First-principles data

With GGA-PBE, we obtain for CdPbCs₂Br₃Cl₃ (space group Pmmm) (remark: doubtful: it includes the strain energy of another functional's geometry) an energy of mixing from Cs2PbCdBr6 and Cs2PbCdCl6 in the P4/mmm structure of -2.151 meV/atom.
With HSE06@PBE, we obtain for a 2D sheet of MoSTe a calculated band gap of 1.5 eV.
With vdW-DF-cx, we obtain for MgS₂ (112̄0) (space group R3̄m) (7.9 Å film) an electron affinity of 4.0 eV.
With PBE0@PBE, we obtain for a 2D sheet of ZnSnS₂ (space group R3m) (1 layer) a calculated smallest direct gap of 3.523 eV.